First-principles data

[ωB97X-D3(BJ)] gaseous C2HCl3⁻, doublet, anion of: trichloroethylene: zero-point energy correction = 0.604 eV, lowest harmonic vibrational frequency = 58 cm-1, highest harmonic frequency ω_max = 3263 cm-1
[HSE06 on r2SCAN geometries] amorphous In-Ga-Zn oxide (In:Ga:Zn = 5:1:3), O atom (bonded to 3 In and 1 Zn; 3.42 Å from the defect) at an O vacancy holding one H (charge -1; as H on metal; the missing O was bonded to 3 In and 1 Zn; nearest metals In at 1.7 Å, Zn at 2.1 Å, In at 2.5 Å, In at 2.6 Å and In at 3.4 Å) (remark: such values missed their lab check; a learned potential made the glass; it may ionize in a larger cell; metals trap two of the electrons, and in HSE06 such forms are almost never as stable as charge +1; the sign means little, as η is near 1): electric quadrupole coupling constant C_Q of the O-17 nucleus = -1.82 MHz
[r2SCAN+rVV10//rev-vdW-DF2] reaction chain-C6* → CCCC* + C2* on Si-terminated C54-TiSi2(111), chain-C6: a chain of bare carbon atoms (remark: not checked against measurements; the surface itself rearranges): Δ_rE for separately adsorbed species = 0.81 eV
[PBEsol] alpha-Co, Ag_Co defect (remark: the same calculation in RPBE missed its lab check): P_min, lowest principal value of the elastic dipole tensor P_ij (P > 0 for expansion) = 9.7 eV, middle principal value of the elastic dipole tensor P_ij (positive = expands the crystal) = 9.8 eV, largest principal value of the elastic dipole tensor (positive for lattice expansion) = 9.8 eV
[r2SCAN+rVV10] short-circuited TaN(111)/Hf0.5Zr0.5O2(001)/TaN(111) capacitor with a polar Pca2_1 film and Ta-terminated electrodes, 4 cation planes thick, ordered alloy, rock-salt TaN strained to fit the film, abrupt single-domain model, polarization counted from cubic fluorite, at the interface that the polarization points toward (remark: not checked against measurements; an electrode reconstructed): Hf(film)–Ta(electrode) contacts per unit interface area = 15.1 per nm², closest Hf(film)···Ta(electrode) contact = 2.89 angstrom, ⟨d⟩ of Hf(film)–Ta(electrode) contacts = 3.33 angstrom
[ωB97X-D3(BJ)] gaseous BMe2(SMe)⁺, doublet, cation of: (methanethiolato)dimethylborane: boron–carbon distance (centre to ligand) = 1.545 angstrom, boron–sulfur distance = 1.913 angstrom, C–B–C valence angle = 130 °, C–B–S angle = 115 °
[r2SCAN+rVV10] homoepitaxial Al adatom on Al(100): shortest distance to an Al atom at the transition state of the lowest-barrier hop = 2.68 angstrom, height above the topmost atom of the clean surface at the saddle point of the lowest-barrier hop = 2.18 angstrom, Hirshfeld spin moment (absolute value) of the diffusing adatom at the top of the lowest hopping barrier = 0.00 μ_B
[r2SCAN on HSE06 geometries] monoclinic HfO2 (P21/c), interstitial Mo, charge +1, spin 1/2, about C1 symmetry, nucleus: O with 4 Hf at 2.15 to 2.40 Å and 1 Mo at 2.20 Å, 2.2 Å from the atom with the most spin: ¹⁷O nuclear quadrupole coupling e²Qq/h = -2.14 MHz, Voronoi spin population of the atom = 0.021 electrons
[ωB97M-V//r2SCAN+rVV10] non-crystalline Si3N4 with 4.3 surface NH2 and 4.3 surface NH per square nanometer, reaction Mo(CO)6 → Mo(CO)5* + CO at a full inhibitor layer of pivalic acid (bound by tBuCOOH + NH2* → C5H9O2* + NH3; 3.4 per nm²), less one molecule per cell,, supercell area of 1.16 nm² (remark: not checked against measurements; its edge-sharing tetrahedra may be unusually reactive; one patch of a glass that a learned potential made; the slab has a lower form): transition-state level, with the zero of energy at the separated reactants = 0.90 eV, activation energy from the adsorbed state = 1.56 eV, change in transition-state energy on inhibition, inhibited minus uninhibited, most favourable site on each surface = 0.33 eV, reaction energy from the separated reactants to the adsorbed products = 0.17 eV, reaction energy between isolated reactants and isolated products = 0.18 eV
[transition-state theory on ωB97M(2)//PBE0-D3(BJ)] gas-phase reaction GeCl3(OMe) → GeHCl3 + HCHO (remark: not checked against measurements): common logarithm of the unimolecular rate coefficient in the high-pressure limit (s⁻¹), 200 °C = -20.7, common logarithm of the unimolecular rate coefficient in the high-pressure limit (s⁻¹), 300 °C = -14.8, common logarithm of the unimolecular rate coefficient in the high-pressure limit (s⁻¹), 400 °C = -10.7
[r2SCAN-D4/SMD//B3LYP-D4] Si–O bond cleavage in the low-k organosilicate cluster model Si(CH3)3–OSiH3 by OH⁻ with N(CH3)4⁺ in aqueous solution, associative reaction path, 1 M etchant as a preformed complex, 3 added explicit waters (remark: this method missed its lab check): free energy of the pre-reaction complex with respect to the isolated reactants at 25 °C = 25.8 kJ mol⁻¹, free energy of the Si–O bond-forming transition state TS1 relative to the isolated reactants at 25 °C = 71.5 kJ mol⁻¹, G(adduct intermediate) − G(separated reactants) at 25 °C = 58.6 kJ mol⁻¹, Gibbs free energy change ΔG on going from the separated reactants to the second TS (Si–O scission) at 25 °C = 65.8 kJ mol⁻¹, Gibbs free energy change from the separated reactants to the product complex at 25 °C = -8.7 kJ mol⁻¹
[rev-vdW-DF2//r2SCAN+rVV10] TiN(100) (clean surface), reaction [C6H6N]* + Mo(PhEt)2 → [C6H6N]Mo(PhEt)* + PhEt (Mo(PhEt)2 = bis(ethylbenzene)molybdenum) at a full inhibitor layer of aniline (bound by aniline → C6H6N* + ½ H2; 4.5 per nm²), supercell area of 1.78 nm² (remark: not checked against measurements; a structure isn't fully relaxed; from a constrained structure, not a true saddle): transition-state level, with the zero of energy at the separated reactants = 5.77 eV
[r2SCAN] B3 AlAs, Sb_As defect, neutral charge state: Sb self-force constant (same in all directions) = 11.2 eV/Å²
[B2GP-PLYP-D3(BJ)//ωB97X-D3(BJ)] gaseous Ta(NMe2), name: (dimethylamido)tantalum (remark: spin-contaminated): electronic energy of the S = 2 state relative to the S = 1 state = 0.49 eV
[r2SCAN on PBEsol geometries] TiAl (P4/mmm), antisite mixing between the sublattices, long-range atomic order 0.49, ordered limit 1, random limit 0: approximate Ti share of the projected DOS at the Fermi level = 96 %, approximate Al share of the projected DOS at the Fermi level = 4 %
[r2SCAN+rVV10] trifluoroacetylacetone (enol) adsorbed on bare Si(100), with buckled dimers (p(2×2)), molecularly adsorbed at 0.85 per nm² (remark: this method missed its lab check): E_ad (negative values indicate attraction to the surface) = -2.96 eV